We ran rSCAN on KSnSb [P63mc] (remark: doubtful: it includes the strain energy of another functional's geometry) and found that its energy of formation is -0.4 eV/atom.